With PET-MAD-S 1.6 (machine-learned potential), we obtain for orthorhombic LiScTe2 [Pmma] an energy relative to the P-3m1 ordering of 64.14 meV atom⁻¹.
Calculations on monoclinic CrPtPdNi [P2/m] (ε_biax = +1.6% in the (010) plane, all other strains zero) with GGA-PBEsol yield a magnetic moment per atom of 0.0 μB/atom.
Calculations on cubic RhCu7 [Fm-3m] ((001)-plane biaxial strain: +1%) with DFT-LDA yield a volume of 11 Å³ per atom.
With MACE-MPA-0 (machine-learned potential), we obtain for tetragonal GaAl4Sb2As3 [I-4m2] a Voigt–Reuss–Hill shear modulus of 29.12 GPa, an isotropic Young's modulus in the Voigt–Reuss–Hill (VRH) scheme of 76.01 GPa, an elastic constant C11 of 109.0 GPa, an elastic constant C12 of 29.33 GPa, an elastic constant C13 of 54.46 GPa and an elastic constant C33 of 90.99 GPa.